Computed values

formula  symmetry  system  method  remark  result
SbVO4  #109  neutral point defect Vac_{V}, 24-atom cell  r2SCAN  -  average outward movement of the atoms coordinating the defect site 0.155 Å; greatest distance moved by any host atom 0.262 Å
Cd3ZnS4  #6  neutral point defect V_{Cd} (site 2 of 6), 32-atom cell  HSE06  -  calculated widest DOS gap near the Fermi level E_F 1.785 eV; calculated E_LUMO − E_HOMO 0.000 eV; highest spin magnetic moment among all atomic sites 0.364 μB
Ag2Cu7  #148  point defect Pt_{Cu} (next to 6 Ag and 6 Cu), 1 in 28  HSE06  -  density of states within about 0.4 eV of the Fermi energy 0.233 states/eV per atom
TiTaPtAl3  #38  -  PET-OMAD-S (machine-learned potential)  -  minimum optical phonon frequency ω_min at the Γ point (imaginary modes negative) 85.28 1/cm
Rb2TlBr3  #71  -  LDA  -  calculated VBM–CBM gap 3.5 eV
MgMoPt6  #123  -  OFR2  -  density of states within about 0.4 eV of the Fermi energy 0.690 states/eV per atom
MnPd2Ga(100) slab  #139  7.9 Å film  vdW-DF2  doubtful: it includes the strain energy of another functional's geometry  surface energy σ 0.9 J m⁻²
ScTlGeBr6(11-20) slab  #149  14.0 Å film  HISS+SOC  -  ionization potential 7.3 eV
SrPdAuAs2  -  (100) film, about 9 Å thick (on the ordered crystal's own axes), with Cu for the outermost Au  HISS+SOC  -  work function φ 4.1 eV
RuIr5  P4/mmm  -  LDA  -  density of states within about 0.2 eV of the Fermi energy 0.919 states/eV per atom
MoSi2-type Ti2Pd  #139  point defect Ru_{Ti}, 1 in 18  r2SCAN  -  density of states within about 0.4 eV of the Fermi energy 0.789 states/eV per atom
Cs2In2As2O  #12  -  MACE-MPA-0 (machine-learned potential)  without LO-TO splitting  highest Γ-point phonon frequency 518 1/cm
Ta3W3Mo2  #2  -  HSE06  -  density of states within about 0.4 eV of the Fermi energy 0.440 states/eV per atom
Co2AlSi2  #164  point defect Mg_{Si}, 8.33% Mg  PBEsol  -  density of states within about 0.4 eV of the Fermi energy 0.444 states/eV per atom
Cd4ZnS4Te(11-20) slab  #160  6.2 Å film  vdW-DF-cx  -  ionization potential 5.6 eV
In3Sn(100) slab  #139  9.4 Å film  r2SCAN  -  surface energy σ 0.4 J m⁻²